1. CaSn5Te6 [C2/m, monoclinic]: r2SCAN+rVV10 root-mean-square displacement of Ca along one axis at 298 K 0.122 Å, root-mean-square displacement of Sn along one axis at 298 K 0.148 Å, root-mean-square displacement of Te along one axis at 298 K 0.116 Å
2. cubic MgTe2(100)/cubic PbSe(100): r2SCAN+rVV10 with HSE06 band edges (remark: this method missed its lab check) CBM of the film relative to the substrate 0.76 eV
3. FeMo2 [I4/mcm, tetragonal]: r2SCAN + SOC magnetic anisotropy energy density -0.037 MJ/m³, E_MAE -0.0097 meV per magnetic atom
4. wurtzite BP, P-on-B antisite: DFT-HSE06 double donor level (2+/+) above Ev 0.81 eV, double donor level (2+/+) below Ec 0.90 eV, donor level (+/0) above Ev 1.36 eV, donor ionization energy (+/0) 0.35 eV